Computed values

Task: estimate the optB88-vdW on rev-vdW-DF2 geometries result for an ordered monolayer of the phosphonic acid C12H27O3P (R-PO(OH)2 → RPO3H* + ½ H2, R = dodecyl) on pristine Ti(0001) (remark: not checked against measurements; r2SCAN+rVV10's magnetism here may be an artefact; a small difference, which magnifies errors; at one density or more, a packing that reacted further is lower, so the layer may not last; at one density or more, without spin, though the layer may be magnetic).
Answer: reaction energy ΔE_r per molecule inserted into the monolayer (from 3.37 to 3.85 molecules/nm², negative if downhill) -4.8 eV

Q: What does rev-vdW-DF2 give for an ordered monolayer of the aminosilane C14H16F17NSi (O-H* + R-SiMe2(NMe2) → O-SiMe2R* + HNMe2, R = 1H,1H,2H,2H-perfluorodecyl) on Si(111), with one OH on each top Si atom (remark: not checked against measurements; a small difference, which magnifies errors)?
A: The reaction energy ΔE_r per molecule inserted into the monolayer (from 2.23 to 2.61 molecules/nm², negative if downhill) is -1.1 eV and the reaction energy ΔE_r per molecule inserted into the monolayer (from 2.61 to 3.13 molecules/nm², negative if downhill) is 0.9 eV.

Task: estimate the optB88-vdW on rev-vdW-DF2 geometries result for an ordered monolayer of the carboxylic acid C7H5F9O2 (R-COOH → RCOO* + ½ H2, R = 1H,1H,2H,2H-perfluorohexyl) on bare TiN(100) surface (remark: not checked against measurements; a small difference, which magnifies errors).
Answer: reaction energy ΔE_r per molecule inserted into the monolayer (from 2.80 to 3.20 molecules/nm², negative if downhill) -3.6 eV and reaction energy ΔE_r per molecule inserted into the monolayer (from 3.20 to 3.74 molecules/nm², negative if downhill) -3.1 eV

Q: What does r2SCAN+rVV10 on rev-vdW-DF2 geometries give for an ordered monolayer of the carboxylic acid C13H26O2 (R-COOH → RCOO* + H*, R = dodecyl, H* on a surface anion) on bare MgO(100) surface (remark: not checked against measurements; a small difference, which magnifies errors)?
A: The reaction energy ΔE_r per molecule inserted into the monolayer (from 3.25 to 3.79 molecules/nm², negative if downhill) is -2.6 eV and the reaction energy ΔE_r per molecule inserted into the monolayer (from 3.79 to 4.55 molecules/nm², negative if downhill) is -3.2 eV.

Q: What does rev-vdW-DF2 give for an ordered monolayer of the phosphonic acid C7H9O3P (R-PO(OH)2 → RPO3H* + H*, R = benzyl, H* on a surface anion) on bare AlN(101̄0) surface (remark: not checked against measurements; a small difference, which magnifies errors; at one density or more, protons moved, so the layer isn't quite the equation's product; at one density or more, the molecules pull a cation off the surface, and may etch it)?
A: The reaction energy ΔE_r per molecule inserted into the monolayer (from 3.24 to 4.32 molecules/nm², negative if downhill) is -2.9 eV.

Task: estimate the optB88-vdW on rev-vdW-DF2 geometries result for an ordered monolayer of the amine C12H27N (R-NH2 → RNH2*, R = dodecyl) on bare ZrN(100) surface (remark: not checked against measurements; a small difference, which magnifies errors).
Answer: reaction energy ΔE_r per molecule inserted into the monolayer (from 3.18 to 3.82 molecules/nm², negative if downhill) -2.2 eV and reaction energy ΔE_r per molecule inserted into the monolayer (from 3.82 to 4.77 molecules/nm², negative if downhill) -1.9 eV

Q: What does optB88-vdW on rev-vdW-DF2 geometries give for an ordered monolayer of the amine C6H7N (R-NH2 → RNH2*, R = phenyl) on clean (11̄02) facet of α-phase Al₂O₃ (remark: not checked against measurements; a small difference, which magnifies errors)?
A: The reaction energy ΔE_r per molecule inserted into the monolayer (from 2.74 to 4.11 molecules/nm², negative if downhill) is -2.0 eV.

Q: What does BEEF-vdW on rev-vdW-DF2 geometries give for an ordered monolayer of the thiol C4H10S (R-SH → RS* + ½ H2, R = butyl) on pristine Pd(111) (remark: not checked against measurements; r2SCAN+rVV10's magnetism here may be an artefact; a small difference, which magnifies errors)?
A: The reaction energy ΔE_r per molecule inserted into the monolayer (from 3.81 to 4.36 molecules/nm², negative if downhill) is -0.5 eV and the reaction energy ΔE_r per molecule inserted into the monolayer (from 4.36 to 5.09 molecules/nm², negative if downhill) is -0.7 eV.

Task: estimate the rev-vdW-DF2 result for an ordered monolayer of the thiol C11H25NS (R-SH → RS* + ½ H2, R = 11-aminoundecyl) on pristine Co(0001) (remark: not checked against measurements; a small difference, which magnifies errors).
Answer: reaction energy ΔE_r per molecule inserted into the monolayer (from 3.81 to 4.76 molecules/nm², negative if downhill) -2.6 eV and reaction energy ΔE_r per molecule inserted into the monolayer (from 4.76 to 5.44 molecules/nm², negative if downhill) -2.5 eV

Task: estimate the optB88-vdW on rev-vdW-DF2 geometries result for an ordered monolayer of the alcohol C4H10O (R-OH → RO* + ½ H2, R = butyl) on pristine Ni(111) (remark: not checked against measurements; a small difference, which magnifies errors).
Answer: reaction energy ΔE_r per molecule inserted into the monolayer (from 3.85 to 4.81 molecules/nm², negative if downhill) -1.1 eV and reaction energy ΔE_r per molecule inserted into the monolayer (from 4.81 to 5.50 molecules/nm², negative if downhill) 0.1 eV

Q: What does BEEF-vdW on rev-vdW-DF2 geometries give for an ordered monolayer of the thiol C11H24OS (R-SH → RS* + ½ H2, R = 11-hydroxyundecyl) on bare RuAl(110) surface (remark: not checked against measurements; r2SCAN+rVV10's magnetism here may be an artefact; a small difference, which magnifies errors)?
A: The reaction energy ΔE_r per molecule inserted into the monolayer (from 3.19 to 3.99 molecules/nm², negative if downhill) is -3.4 eV and the reaction energy ΔE_r per molecule inserted into the monolayer (from 3.99 to 5.32 molecules/nm², negative if downhill) is -2.1 eV.

Task: estimate the rev-vdW-DF2 result for an ordered monolayer of the alcohol C10H5F17O (R-OH → RO* + H*, R = 1H,1H,2H,2H-perfluorodecyl, H* on a surface anion) on bare m-HfO₂(001) surface (remark: not checked against measurements; the surface may rebuild to a lower form; a small difference, which magnifies errors).
Answer: reaction energy ΔE_r per molecule inserted into the monolayer (from 2.53 to 3.79 molecules/nm², negative if downhill) -2.3 eV